Calculated properties

compound  space group  functional  remark  result
KBrO₂F₂  Cmcm  r2SCAN shifted to the HSE06 gap  -  refractive index for 589 nm light polarised parallel to the a-axis 1.64; refractive index n along [010] at λ = 589 nm 1.45; refractive index for 589 nm light polarised parallel to the c-axis 1.65
gamma-CuTi-type AgTi  -  r2SCAN meta-GGA  -  bare Drude plasma energy 4.37 eV; lowest of the three principal unscreened plasma energies 3.41 eV; first (lowest) plasmon energy 10.26 eV; plasmonic FOM (−Re ε/Im ε) at 633 nm 0.21; percentage of solar radiation absorbed by an opaque slab 39 %; daylight transmittance of a 10 nm film 18 %
CdSnSbAs  I212121  r2SCAN+rVV10  -  occupied As 4p band centre relative to E_F -2.79 eV
BaInAlF6  P3m1  r2SCAN + spin-orbit coupling  -  valence-band spin-splitting energy 2 meV; SOC-induced conduction-band spin splitting 1 meV
Au₄Mg₂LaCa  R-3m  r2SCAN meta-GGA  -  optical reflectivity R at 450 nm 54 %; optical reflectivity R at 550 nm 59 %; optical reflectivity R at 633 nm 63 %; optical reflectivity R at 650 nm 64 %
YTlP₂Se₆  P2₁  r2SCAN+rVV10  -  splitting of the top two valence bands 0.09 eV
Ba2SrSn2O7  I4/mmm  r2SCAN meta-GGA  -  electron eff. mass (ab plane) 0.32 mₑ; m_e* along c 0.58 mₑ
Mn₂CoSr₈N₈  C2/m  HSE06 hybrid DFT  -  calculated single-spin-channel band gap 1.61 eV
AlAu₄Cu₂  I4/mmm  r2SCAN meta-GGA  -  copper 3d occupation number per atom 9.8; occupied Cu 3d band centre relative to E_F -2.70 eV; gold 5d occupation number per atom 9.7; occupied Au 5d band centre relative to E_F -4.93 eV; aluminum 3p occupation number per atom 2.7; occupied Al 3p band centre relative to E_F -4.53 eV
lead tellurite  P4₁  r2SCAN meta-GGA  -  splitting of the top two valence bands 0.00 eV
Al₄Lu₂Sr₆O₁₅  C2  r2SCAN meta-GGA  -  m_e* 0.44 mₑ
MnTl₂F₆  Fm-3m  r2SCAN+U  -  mean net atomic charge of Tl from Bader analysis 0.92 e; mean net atomic charge of Mn from Bader analysis 2.24 e; mean net atomic charge of F from Bader analysis -0.68 e
SnAu₂Rb₂S₄  P-1  r2SCAN+rVV10  -  rubidium 4p occupation number per atom 6.0; VBM-referenced center of mass of the occupied Rb 4p partial DOS -10.33 eV; gold 5d occupation number per atom 9.6; VBM-referenced center of mass of the occupied Au 5d partial DOS -2.84 eV; tin 5s occupation number per atom 1.2; VBM-referenced center of mass of the occupied Sn 5s partial DOS -8.26 eV
LaGa3Ge  Cmcm  r2SCAN meta-GGA  -  mean Bader atomic volume of lanthanum 23.6 Å3; mean Bader atomic volume of gallium 19.5 Å3; mean Bader atomic volume of germanium 22.5 Å3
C₅H₆S₄  C2/c  r2SCAN+rVV10  -  hydrostatic pressure coefficient of the energy gap -96.8 meV/GPa; calculated slope of E_g versus the natural logarithm of volume 1.04 eV; calculated hydrostatic deformation potential of the lowest direct gap (dE/d ln V) 0.84 eV; bulk modulus 10.8 GPa
Rh₂VMg  P4/mmm  r2SCAN meta-GGA  -  g(E_F) 0.58 per eV per atom
beta-TiFeH  Pmma  r2SCAN meta-GGA  -  interband contribution to ε_2 at 0.5 eV 28; interband contribution to ε_2 at 0.75 eV 39; interband contribution to ε_2 at 1 eV 35; interband contribution to ε_2 at 1.25 eV 23; interband contribution to ε_2 at 1.5 eV 18; interband contribution to ε_2 at 2 eV 16
double perovskite OsInCa₂O₆  -  r2SCAN meta-GGA  -  net spin moment 0.0 μ_B/atom
Ho₂NdLi₃Se₆  C2/m  r2SCAN meta-GGA  4f levels left out  energy above the convex hull 3 meV per atom; ρ_calc 5.69 g/cm³
C₆H₂₀I₄N₂O₂Pb  P2₁/c  r2SCAN+rVV10  -  m_h* along b 0.45 mₑ; effective mass of holes at 6° to the c-axis 0.47 mₑ; hole effective mass m_h* at 6° from the (100) normal 0.72 mₑ
Al₂ZnMgSr  Imm2  r2SCAN meta-GGA  -  cell volume per atom 23 Å³ per atom
C₁₀H₈Cl₂Cu₂N₂  P2₁/c  r2SCAN+rVV10  -  stiffness coefficient c46 -0.3 GPa
ZnBe₂Zr₂  Cmmm  r2SCAN meta-GGA  -  mean net atomic charge of Zr from Bader analysis 1.18 e; mean net atomic charge of Zn from Bader analysis -1.15 e
SnAg₆Mg  P4/mmm  r2SCAN meta-GGA  -  resistivity–mean free path product along the worst axis 11.3 ×10⁻¹⁶ Ω m²